At the r2SCAN meta-GGA level, ordered BaPd2As1.5P0.5 (space group P-4m2, tetragonal) shows an unscreened free-carrier plasma energy ħω_p of 3.94 eV, a smallest principal value of unscreened ħω_p of 1.33 eV, a position of the lowest plasmon resonance of 12.68 eV, a LSPR quality factor −ε′/ε″ (λ = 633 nm) of 0.71, a solar absorptance of an opaque sample of 43 % and a fraction of daylight transmitted by a 10-nm-thick film of 56 %.